First-principles data

SiH4(ads) on TaSi2(10-12) (Si-term., 7.9 CH3/nm² preadsorbed), 1.53 nm² cell by optB88-vdW//rev-vdW-DF2 (remark: the same calculation in rev-vdW-DF2 missed its lab check on clean surfaces; the surface itself rearranges; the layer rearranges into a higher form than its reference, and a lower one may exist; it may split as it lands; the layer has a lower arrangement that the search missed) => binding energy to the surface (negative if bound) -0.68 eV
amorphous In-Ga oxide (In:Ga = 3:1), O atom (neighbours In at 2.09 Å (which has 5 O), In at 2.11 Å (6 O), In at 2.27 Å (6 O), In at 2.40 Å (6 O); 2.71 Å from the defect) at interstitial H (charge -1; as H on metal; nearest metals Ga at 1.6 Å, In at 2.4 Å, In at 3.1 Å, In at 3.3 Å and Ga at 3.6 Å) by r2SCAN (remark: not checked against measurements; a learned potential made the glass; usually not the lowest form at this charge; includes a lasting rearrangement of the glass; without the cell's charged background, about 0.2 eV higher per unit of positive charge; with the core hole its sign may differ) => O 1s binding energy shift in the initial-state approximation, relative to the O mean in the pristine film -0.37 eV, defect-induced initial-state shift in the O 1s binding energy of the same atom -0.35 eV
amorphous In-Ga-Zn oxide (In:Ga:Zn = 2:1:1), In atom (neighbours O at 2.05, 2.16, 2.22 and 2.44 Å; nearest metal In at 3.11 Å; 1.83 Å from the defect) with the most spin in its sphere at an O vacancy with one H 2.4 Å away (charge 0; as H on metal; the missing O was bonded to 1 In and 2 Ga; the metals nearest to the vacant site are In at 1.8 Å, In at 2.4 Å, Ga at 2.6 Å, Zn at 3.0 Å and Ga at 3.5 Å) by r2SCAN (remark: not checked against measurements; a learned potential made the glass; this method's Ga and In couplings were 30 to 70% too small in two measured radicals; the isotropic part lacks core polarization; this form is never the stable one in HSE06) => a_iso(¹¹⁵In) 5601 MHz, smallest-magnitude principal value of the ¹¹⁵In hyperfine tensor 5494 MHz, intermediate-magnitude principal value of the ¹¹⁵In hyperfine tensor 5504 MHz, principal hyperfine parameter A_ii of ¹¹⁵In (largest in magnitude) 5803 MHz
S substituted on the Cu sublattice at the Al-terminated θ-CuAl2(001) ‖ O-terminated α-quartz SiO2(0001) coincidence interface, one solute atom per 1.08 nm², matched at 3:5 surface cells, rotated by 15°, SiO2 strained by 3.5% and -0.4% by r2SCAN (remark: not checked against measurements; an idealized interface, with no sites tried inside the SiO2; the partner has distorted; the solute relaxes over 1 Å off that site) => segregation energy from its most stable form, off the lattice sites beside an empty Cu site, in bulk CuAl2 (negative if bound) (most stable site) -2.39 eV
initially bare GaAs(110), after adsorbing 4.4 H per nm², 1.35 nm² cell by r²SCAN+rVV10 => mean net atomic charge (Bader) before modification, surface As that gains 1 added H neighbours -0.63 e, average Bader charge on surface As atoms with 1 added H, after surface modification -0.32 e, mean As–Ga back-bond length before modification, for back bonds that stay intact, surface As bonded to 1 of the added H 2.435 Å, average backbond length to Ga after the modification for surface As bound to 1 of the added H (intact backbonds only) 2.451 Å
SiHCl2 adsorbed on Co/Si-terminated CoSi(100) precovered with 3.2 Me-amd per nm², 1.56 nm² cell, Me-amd: N,N'-dimethylacetamidinate by rev-vdW-DF2 (remark: this method missed its lab check on clean surfaces; the layer has a lower arrangement that the search missed; the clean surface's cell may differ in width) => ΔE_ads relative to the clean surface (positive = weaker adsorption) 0.96 eV
clean β-Ga2O3(010) surface, surface Ga atom (bonded to 3 O, and to N of the adsorbate; 0.1 Å below the adsorbate-free surface's top heavy atom) beside intact adsorbed pyridine, coverage 0.73 per nm² by HSE06 ΔSCF on r²SCAN+rVV10 geometries (remark: its lab check passed, but had no case like this; the surface is metastable, as it has a lower form; its calibration, in a metal, may not carry over) => Ga 2p3/2 binding energy (referenced to the vacuum level of the adsorbate-free surface, calibrated to one measured line) 1123.08 eV
bare (10-10) face of GaN, surface Ga atom (bonded to 3 N, and to O of the adsorbate; 0.1 Å below the adsorbate-free surface's top heavy atom) beside intact adsorbed Mo(CO)6, coverage 1.01 per nm² by r²SCAN ΔSCF on r²SCAN+rVV10 geometries (remark: its lab check passed, but had no case like this) => Ga 2p3/2 chemical shift referenced to the substrate's own Ga 2p3/2 line 0.43 eV, Ga 2p3/2 CLS in the initial-state approximation, relative to the substrate peak 0.25 eV, final-state term of ΔE_B(Ga 2p3/2) relative to the substrate peak 0.18 eV
PbTiO3 in its perovskite form, (111) film at +2% biaxial strain, space group Cm by r²SCAN+rVV10 (remark: not checked against measurements) => normalized projection of the VBM onto O atoms 0.67, normalized projection of the VBM onto Pb atoms 0.32, Ti character of the CBM 0.87, O character of the CBM 0.07, Pb character of the CBM 0.06
amorphous In-Ga oxide (In:Ga = 1:1), In atom (bonded to 6 O; 3.40 Å from the defect) at an O vacancy holding two H (charge +2; as one H on metal and a hydroxyl; the missing O was bonded to 3 Ga; nearest metals Ga at 1.9 Å, Ga at 2.0 Å, Ga at 2.4 Å, In at 3.3 Å and Ga at 3.3 Å) by HSE06 on r²SCAN geometries (remark: such values missed their lab check, which had only other elements; a learned potential made the glass) => ¹¹⁵In quadrupolar coupling constant C_Q 202 MHz
8-formula-unit perovskite SrZrO3 cell containing 1 In and 1 Ta in place of Zr atoms, lowest arrangement found, stress-free, space group P-1, pseudocubic axes a ≤ b ≤ c by r²SCAN+rVV10 (remark: not checked against measurements) => unit-cell edge length a 4.081 Å, lattice constant b 4.089 Å, lattice parameter c 4.100 Å, V/Z 68.41 Å3, average bond angle at the anions bridging octahedra 156.1 degrees, maximum absolute deviation of the lattice angles α, β, γ from 90° 0.4 degrees
amorphous Ga-Zn-O with Ga:Zn = 1:2, O atom (bonded to 1 Ga and 2 Zn; 2.67 Å from the defect) at interstitial H (charge -1; as H on metal; nearest metals Zn at 1.6 Å, Zn at 1.7 Å, Ga at 2.5 Å, Zn at 2.9 Å and Zn at 2.9 Å) by HSE06 on r²SCAN geometries (remark: such values missed their lab check; a learned potential made the glass; usually not the lowest form at this charge; includes a lasting rearrangement of the glass) => C_Q (e²qQ/h) of ¹⁷O 5.22 MHz
isolated In atom on suspended defect-free single-layer h-BN, strained 2% biaxially in tension, where it lands by r²SCAN+rVV10 (remark: this method missed its lab check) => distance of the atom from the monolayer mid-plane 2.96 Å
N2H4 on free-standing monolayer MoS2 with 1/16 of the top-layer S atoms removed, coverage 0.72 per nm², intact by rev-vdW-DF2//r²SCAN+rVV10 (remark: not checked against measurements) => ΔE_ads (negative means binding) -0.40 eV
cubic Mo3Si (trimolybdenum silicide) (No. 223), Os incorporated on the Si sublattice (Os_Si) by RPBE on r²SCAN geometries (remark: not checked against measurements) => solution energy of Os relative to bulk Os and bulk Si 1.69 eV
GeS2 glass, reaction S-S + HCl → S-Cl + H-S of one molecule with one S-S bond, at one 2.06 Å bond picked as typical, with the attacked S bonded to 1 S and 1 Ge, and the leaving S to 1 S and 1 Ge at an angle of 95° to the bond by rev-vdW-DF2 on r²SCAN+rVV10 geometries (remark: barely checked against measurements; a learned potential made the glass; other bonds change too; probably about 0.2 eV too low, to judge by coupled cluster on molecules; the highest of 2 saddles) => ΔE‡ (relative to the separated gas molecule and glass) 1.25 eV, activation energy E_a from the lowest-energy pre-reaction state at the bond 1.38 eV
amorphous Al2O3 between TaN(001) electrodes, Al atom (bonded to 4 O at 1.73 to 1.81 Å; 3.4 Å into the amorphous Al2O3 from the electrode's outer plane) in a stack by LAK ΔSCF on r²SCAN geometries (remark: atoms' shifts narrowly missed their lab check; one small model of the interface; the stack has a lower, rebuilt form; the shift's zero is unsure by a few tenths of an eV; the frozen core made Al's shifts 12% off in test molecules) => core-level shift (CLS) of Al 2p from its mean binding energy in amorphous Al2O3 between 3 and 5.5 Å from the metal -0.07 eV
reaction RuO(PhEt)* → Ru(PhEt)* + O* on Ru(10-15), PhEt: ethylbenzene by harmonic transition-state theory on optB88-vdW//rev-vdW-DF2 (remark: the same calculation in rev-vdW-DF2 missed its lab check on barriers; an adsorbate's ring lies on the surface, and has nearly left its metal; the barrier may be too low, as DFT didn't follow the whole path) => common logarithm of the rate constant of the back reaction in s⁻¹ per site, at 300 °C and unit coverages 5.8
hydroxylated α-Al2O3(0001), with 15.3 bridging OH per nm², band of the bend of OH bonded to two Al (the highest in wavenumber of 3 such; 2 modes per cell) at the reacting site after the step Ru(dmbd)(CO)3 → Ru(dmbd)(CO)2* + CO (dmbd = 2,3-dimethylbutadiene), 1.4 nm² cell by PBEsol (remark: not checked against measurements; the product may have lower forms) => integrated IR absorption intensity per cell, polarised along the surface normal 12 km/mol
cubic W (tungsten) (No. 229), substitutional Au on the W site at the 1/2⟨111⟩ 71° mixed dislocation, Burgers vector 1/2⟨111⟩, line along ⟨111⟩, glide plane (110), one defect per 8.2 Å of line by PBEsol => shortest bond length of Au at the dislocation core 2.63 Å, q_Löwdin(Au) at the dislocation core 0.60 e, lowest-energy site to core center distance 2.1 Å, ΔV/V (Voronoi) of its most favorable site in the clean core 13.0 %
Ni(CO)4 on the Al/Ni-terminated (110) surface of NiAl at an initial CH3 coverage of 5.3 nm⁻², 0.94 nm² cell by RPBE//rev-vdW-DF2 (remark: the same calculation in rev-vdW-DF2 missed its lab check on clean surfaces) => ΔE_ads relative to the clean surface (positive = weaker adsorption) 0.61 eV
dissociation of adsorbed CH3F into adsorbed CH3 and F on Si/Ti-terminated C54 TiSi2(131) (a < b < c setting) by rev-vdW-DF2 (remark: a structure isn't fully relaxed) => C–F distance in the transition state, breaking bond 2.01 Å, imaginary frequency of the transition state (magnitude, rigid slab) 270 cm^-1, q_Bader(ads) at the TS -0.42 e, ZPE(TS) − ZPE(reactant state) -0.14 eV
a-In–Ga–Zn–O with cation ratio In:Ga:Zn = 5:1:6, H atom (of a hydroxyl; nearest O at 0.986 and 2.78 Å; its O has Zn at 2.03 Å (which has 4 O), In at 2.28 Å (5 O), In at 2.28 Å (5 O)) at an O vacancy holding two H (charge 0; as one H on metal and a hydroxyl; the missing O was bonded to 2 In and 1 Ga; nearest metals Ga at 1.9 Å, In at 2.3 Å, In at 2.5 Å, Zn at 3.2 Å and Zn at 3.8 Å) by LAK on r²SCAN geometries (remark: such values missed their lab check, which had only other elements; a learned potential made the glass; it may ionize in a larger cell) => C_Q(²H) 0.242 MHz, EFG asymmetry parameter η 0.02
InGaZnO4 in the amorphous phase, Zn atom (bonded to 4 O; 3.06 Å from the defect) at an O vacancy holding one H (charge -1; as H on metal; the missing O was bonded to 3 In; nearest metals In at 1.7 Å, In at 1.8 Å, In at 2.2 Å, Zn at 3.1 Å and In at 3.2 Å) by r2SCAN (remark: not checked against measurements; a learned potential made the glass; it may ionize in a larger cell; metals trap two of the electrons, and in HSE06 such forms are almost never as stable as charge +1; without the cell's charged background, about 0.2 eV higher per unit of positive charge; with the core hole its sign may differ) => Zn 1s binding energy shift in the initial-state approximation, relative to the Zn mean in the pristine film 0.07 eV, defect-induced initial-state shift in the Zn 1s binding energy of the same atom -0.02 eV
amorphous In-Ga-Zn oxide (In:Ga:Zn = 2:2:1), O atom (neighbours Ga at 1.80 Å (which has 4 O), Ga at 1.88 Å (4 O), In at 2.14 Å (5 O)), defect-free, quenched sample 6, 1 eV broadening, energy scale calibrated to ZnO's measured peak by r²SCAN with half a core hole (remark: such values missed their lab check; a learned potential made the glass) => O K-edge XANES onset energy at σ = 0.25 Mb 532.58 eV, spectral centroid E_c of the oxygen K-edge absorption in the range 528 to 548 eV 539.23 eV, O K-edge XAS peak position (1st of 4 peaks) 533.7 eV, E_peak (O K-edge XAS, 2nd of 4 peaks) 535.9 eV, O K-edge photoabsorption peak location (no. 3 of 4) 538.5 eV, 4th peak energy in O K-XANES (of 4 peaks) 542.8 eV
orthorhombic Hf0.5Zr0.5O2 film between (001)-oriented tungsten electrodes, W atom (bonded to 1 F at 2.20 Å and 7 W at 2.60 to 3.28 Å; bonded to the added F; in the electrode's outer plane that the polarization points towards) at F on O's site (2.1 Å into the orthorhombic Hf0.5Zr0.5O2 from the electrode's outer plane that the polarization points towards) in a stack by LAK ΔSCF on r²SCAN geometries (remark: atoms' shifts narrowly missed their lab check; one small model of the interface) => Fermi-level-referenced W 4f7/2 binding energy (calibrated with one measured line) 30.84 eV, shift in the tungsten 4f binding energy from its average in the interior of the electrode in the structure without the defect -0.17 eV
a-In–Ga–Zn–O with cation ratio In:Ga:Zn = 2:3:1, O atom (neighbours Ga at 1.87 Å (which has 4 O), In at 2.20 Å (6 O), Zn at 2.22 Å (5 O), In at 2.24 Å (6 O)), defect-free, quenched sample 7, 1 eV broadening, energy scale calibrated to ZnO's measured peak by r²SCAN with half a core hole (remark: not checked against measurements; a learned potential made the glass) => σ_peak (O K-edge absorption, 1st of 4 peaks) 0.99 Mb, O K-edge XANES peak height (absolute cross section, 2nd of 4 peaks) 1.07 Mb, σ_abs at the 3rd of 4 O K-edge peaks 1.00 Mb, maximum cross-section of the 4th of 4 peaks in the O K-edge absorption spectrum 0.42 Mb
a single Ni adatom on monolayer WSe2 under 3% of biaxial tension by rev-vdW-DF2 (remark: the same calculation in r2SCAN+rVV10 missed its lab check on metal adatoms; the adatom is metastable, as it's lower once it enters or rearranges the surface; the program warned about an electronic state) => adatom binding energy relative to the free atom (negative = bound) -2.940 eV
*Co(CO)3(NO) decomposition to *Co(CO)2(NO) + *CO over the Si-terminated (111) facet of CoSi2 already covered by 5.4 Co adatoms per nm², 1.12 nm² cell by r²SCAN+rVV10//rev-vdW-DF2 (remark: the same calculation in rev-vdW-DF2 missed its lab check on clean surfaces' barriers; may include the slab's own magnetism; no saddle was found on the path; it binds differently on the clean surface; the clean surface's value is doubtful; the top lies below the separated reactants or products) => gas-referenced peak energy of the proposed pathway relative to that on the bare surface -3.08 eV
Hf0.5Zr0.5O2 + 12.5 at.% Ga (cation basis), orthorhombic Pbca, antipolar, with 3.12% of O sites empty to balance the dopant charge, clamped to the polar phase's (001) plane at +2% biaxial strain, in its own lowest orientation, one quasi-random Hf14Zr14Ga4O62 cell by r²SCAN+rVV10 => effective coordination number of O 3.3, average bond length of O 2.127 Å
H/Si(100)-(2×1) at 1 ML coverage (one H on each dimerized Si), band of the C-C stretch of CH bonded to two C (mixed with the bend of CH bonded to two C; the highest in wavenumber of 4 such; 2 modes per cell) at the reacting site after the step Si-H* + SiPh(OMe)3 → Si-SiPh(OMe)2* + MeOH, 1.2 nm² cell by PBEsol (remark: the product may have lower forms) => mean length of the bonds involved in the stretch 1.396 Å
V substituting for Ni in amorphous Ni55W45, mean over sites by PBEsol on r²SCAN geometries (remark: not checked against measurements; a learned potential made the glass) => E_f of the substitutional defect relative to bulk V and bulk Ni 0.04 eV